At the HSE06 level, boron on the silicon site near the SiO2/Si3N4 interface (site in the amorphous SiO2 film, 0.8 Å off interface 2, bonds to 1 nitrogen and 3 oxygen) (remark: one site in one model; this method missed its lab check) shows a vertical level above valence band of amorphous Si3N4 (charge 0 to -1) of 1.44 eV, a relaxation energy after the vertical transition (charge 0 to -1) of 1.07 eV and a mass-weighted displacement ΔQ between the charge states (0/-1) of 1.6 amu^½ Å.